First-principles data

PBE run on MnSn in P4/mmm finished: energy of formation = 0.25 eV/atom